Calculated properties

Within HSE06 hybrid DFT, monoclinic HfO$_{6}$Sr$_{2}$V [No. 12] is found to have a computed band gap of 2.41 eV. Within r2SCAN meta-GGA, monoclinic AsCdFO$_{2}$ [No. 11] is found to have a formation energy of -1.61 eV per atom. Within r2SCAN+U, Ca3Ni3(AsO4)4 [P21/c] is found to have a hole mass (at 12° from the normal to the ab plane) of 20 m_e and a hole mass (along b) of 22 m_e. Within r2SCAN meta-GGA, Sc4ZrCo5 [P4/mmm] is found to have an interband ε2 (3 eV) of 18 and an interband ε2 (5 eV) of 10. Within r2SCAN meta-GGA, rhombohedral Au$_{6}$MgZn$_{8}$ [No. 148] is found to have a states at the Fermi level per eV per atom of its element (Au 5d) of 0.049 and a states at the Fermi level per eV per atom of its element (Zn 3d) of 0.007. La4CoSn [C2/m] was studied in r2SCAN meta-GGA, where its states at the Fermi level equals 0.71 per eV per atom. orthorhombic BiPd$_{5}$Sc$_{6}$ [No. 71] was studied in r2SCAN meta-GGA, where its mean Bader basin volume (Sc) equals 11.3 Å³, its mean Bader basin volume (Pd) equals 25.8 Å³ and its mean Bader basin volume (Bi) equals 31.1 Å³. tetragonal Mg$_{2}$SbSc [No. 123] was studied in r2SCAN meta-GGA, where its elastic constant (C11) equals 99.3 GPa, its elastic constant (C12) equals 48.3 GPa, its elastic constant (C13) equals 36.1 GPa, its elastic constant (C33) equals 80.7 GPa, its elastic constant (C44) equals 41.0 GPa and its elastic constant (C66) equals 42.7 GPa. Within r2SCAN meta-GGA, monoclinic AgCu$_{3}$ [No. 12] is found to have an electrons per atom (filled shells, Cu 3d) of 9.8, a band centre from the Fermi level (filled shells, Cu 3d) of -2.77 eV, an electrons per atom (filled shells, Ag 4d) of 9.8 and a band centre from the Fermi level (filled shells, Ag 4d) of -5.38 eV. TaPtAl [F-43m] was studied in r2SCAN meta-GGA, where its elastic constant (C11) equals 279 GPa, its elastic constant (C12) equals 145 GPa and its elastic constant (C44) equals 106 GPa. Within r2SCAN meta-GGA, tetragonal As$_{3}$Ir$_{4}$La$_{2}$Ni [No. 115] is found to have a states at Fermi level with spin-orbit coupling of 0.34 per eV per atom. monoclinic AgCsHfS$_{3}$ [No. 11] was studied in r2SCAN+rVV10, where its electron mass (along b) equals 0.36 m_e, its electron mass (at 8° from the normal to the bc plane) equals 1.7 m_e and its electron mass (at 8° from c) equals 5.6 m_e. monoclinic Li$_{2}$MnSe$_{4}$Ti [No. 10] was studied in r2SCAN meta-GGA, where its resistivity times mean free path along worst axis equals 178 ×10⁻¹⁶ Ω m² and its spin polarisation of current equals 100 %. cubic O$_{12}$Pa$_{3}$SbTl$_{4}$ [No. 229] was studied in r2SCAN shifted to the HSE06 gap, where its onset of direct absorption at 10 per μm equals 3.81 eV, its direct absorption at 589 nm equals 0.00 per μm and its efficiency of an ideal solar cell 0.5 μm thick by direct absorption equals 0.7 %. Within r2SCAN+U shifted to the HSE06 gap, tetragonal CrF$_{7}$Rb$_{3}$ [No. 127] is found to have a refractive index at long wavelengths of 1.52, an electronic permittivity of 2.31, a refractive index at 589 nm of 1.54, a birefringence at long wavelengths of 0.025, a birefringence at 589 nm of 0.028 and an onset of direct absorption at 1 per μm of 4.67 eV. hexagonal GeMnZr [No. 189] was studied in r2SCAN meta-GGA, where its volume equals 17.2 Å³ per atom. monoclinic As$_{2}$MgMnO$_{7}$ [No. 14] was studied in r2SCAN+U shifted to the HSE06 gap, where its refractive index at 589 nm (at 57° from a) equals 1.77, its refractive index at 589 nm (at 30° from c) equals 1.79 and its refractive index at 589 nm (along b) equals 1.80. Within r2SCAN meta-GGA, Sr3Hf2TiO9 [P-3m1] is found to have a mean Bader charge (Sr) of 1.64 e, a mean Bader charge (Hf) of 2.67 e, a mean Bader charge (Ti) of 2.37 e and a mean Bader charge (O) of -1.40 e. Na2Ca3PuS6 [C2/m] was studied in r2SCAN meta-GGA, where its hole mass (at 5° from the normal to the ab plane) equals 0.70 m_e, its hole mass (at 5° from a) equals 2.1 m_e and its hole mass (along b) equals 2.2 m_e. Within r2SCAN+rVV10, NaCl-type gadolinium bismuthide is found to have a net magnetic moment of 0.00 μB per atom. orthorhombic ordered K$_{0.5}$Na$_{2.5}$P [No. 71] was studied in r2SCAN+rVV10, where its mean electron effective mass equals 0.14 electron masses. Within r2SCAN meta-GGA, tetragonal Ca$_{4}$Ir [No. 141] is found to have a colour CIELAB (L*) of 75, a colour CIELAB (a*) of 7, a colour CIELAB (b*) of 5 and a colour CIELAB (C*) of 8. Within r2SCAN meta-GGA, Ba2CuAu4Ga3 [P-4m2] is found to have a formation energy of -0.55 eV per atom. La2Zn3Al6 [P-62m] was studied in r2SCAN meta-GGA, where its unscreened plasma energy of free electrons equals 3.42 eV, its least unscreened plasma energy over polarisations equals 2.89 eV, its lowest plasmon equals 13.47 eV, its sunlight absorbed by an opaque piece equals 41 %, its daylight through a 10 nm film equals 12 % and its width of hyperbolic range equals 0.00 eV. Rh4Cu3Sb [I4/mmm] was studied in r2SCAN meta-GGA, where its field gradient Vzz (Rh) equals -1.87 ×10²¹ V/m², its field gradient's asymmetry (Rh) equals 0.70, its field gradient Vzz (Sb) equals 1.89 ×10²¹ V/m², its field gradient's asymmetry (Sb) equals 0.00, its quadrupole coupling size (Sb) equals 24.9 MHz and its highest NQR line (Sb) equals 7.46 MHz. cubic CoNi$_{5}$Se$_{8}$ [No. 216] was studied in r2SCAN meta-GGA, where its mean Bader charge (Ni) equals 0.53 e, its mean Bader charge (Co) equals 0.62 e and its mean Bader charge (Se) equals -0.41 e. monoclinic InNa$_{3}$S$_{3}$ [No. 15] was studied in r2SCAN+rVV10, where its electron density of states mass equals 0.31 m_e, its effective density of conduction states at 300 K equals 4.4e+18 per cm³, its distance to the next conduction band equals 0.97 eV, its hole mass equals 2.5 m_e, its hole density of states mass equals 2.7 m_e and its effective density of valence states at 300 K equals 1.1e+20 per cm³. tetragonal Ru$_{2}$TiY [No. 123] was studied in r2SCAN meta-GGA, where its resistivity times mean free path along worst axis equals 12.1 ×10⁻¹⁶ Ω m². tetragonal ordered Ca$_{4}$Sb$_{2.5}$P$_{0.5}$ [No. 82] was studied in r2SCAN+rVV10, where its states at the Fermi level equals 0.64 per eV per atom. Within r2SCAN meta-GGA, monoclinic CuSiY$_{2}$ [No. 11] is found to have an electrons per atom (filled shells, Y 4d) of 2.1, a band centre from the Fermi level (filled shells, Y 4d) of -1.89 eV, an electrons per atom (filled shells, Cu 3d) of 9.7, a band centre from the Fermi level (filled shells, Cu 3d) of -3.39 eV, an electrons per atom (filled shells, Si 3p) of 3.4 and a band centre from the Fermi level (filled shells, Si 3p) of -2.37 eV. monoclinic NpS$_{4}$Tl$_{4}$ [No. 12] was studied in r2SCAN+rVV10, where its volume equals 27.6 Å³ per atom. Within r2SCAN+rVV10, triclinic C$_{15}$H$_{13}$BrCl$_{2}$N$_{2}$O$_{3}$ [No. 2] is found to have a hole mass (at 2° from a) of 7.3 m_e.